First-principles data

Calculations on the reaction CoH(tmeda)Cl* + H* → Co(tmeda)Cl* + H2* on Al/Co-terminated CoAl(110) (tmeda: tetramethylethylenediamine) with rev-vdW-DF2 yield a length of the breaking Co-H bond in the transition state of 2.72 Å, a transition-state H–H distance for the bond being formed of 0.77 Å, a modulus of the imaginary harmonic frequency of the transition structure on a rigid slab of 383 1/cm, a net Bader charge on the adsorbate in the activated complex of -0.58 e and an E$_{ZPE}$(TS) − E$_{ZPE}$(IS) of 0.01 eV.